{"formula": "monoclinic InAl7N8 (indium aluminum nitride)", "sg": "Cm", "case": "interstitial Co atom, chemically ordered alloy", "xc": "G0W0 from r2SCAN + r2SCAN relaxation energies", "remark": "a lower state may be missing; less sure for a partly filled d or f shell; the host's gap may be too narrow; not converged with the cell's size; not checked against measurements", "(0/−) CTL above the VBM [eV]": 4.53}
{"formula": "amorphous multicomponent oxide with In, Ga and Zn cations in a mole ratio of 2:1:2", "case": "O atom (bonded to 2 In and 1 Zn; 3.11 Å from the defect) at an O vacancy (charge 0; the missing O was bonded to 1 In, 1 Ga and 1 Zn; nearest metals Zn at 1.7 Å, In at 1.8 Å, Ga at 2.4 Å, Zn at 2.9 Å and In at 3.2 Å)", "xc": "HSE06 on r2SCAN geometries", "remark": "such values missed their lab check; a learned potential made the glass", "¹⁷O QCC (C_Q) [MHz]": 4.01}
{"formula": "(0001) face of bare cobalt", "case": "ordered monolayer of the phosphonic acid C11H25O4P (R-PO(OH)2 → RPO3H* + ½ H2, R = 11-hydroxyundecyl), packing density 4.76 molecules/nm², 1 per supercell", "xc": "BEEF-vdW on rev-vdW-DF2 geometries", "remark": "not checked against measurements; uncertain by about 0.2 μB", "adsorption-induced change in the spin magnetic moment of the ferromagnetic slab [μB per molecule]": 0.0}
{"formula": "dangling bond on an In atom bonded to two P and one O, close to the interface of In-terminated InP(001) with Al2O3", "case": "0.5 Å into the InP from interface 1, the upper cation-terminated (001) face of InP against Al2O3, total charge 0, reaction: In• + H2 → In-H + H", "xc": "HISS", "remark": "one path at one site in one model; the released atom ends up bonded, not free; not checked against measurements", "E_a (forward) [eV]": 1.20}